Calculations on InAlO3 [R3c, rhombohedral] (-2% equibiaxial strain in (0001)) with HSE06@PBE yield a calculated band-gap energy of 4.22 eV.
With DFT-PBE, we obtain for Nb3TiO8 [C2/m] (-4.5% biaxial strain in the (001) plane) a longest Ti–X distance (X = first-shell neighbor) of 2.006 Å and a lattice strain Δd/d0 of the (001) planes of 5.140 %.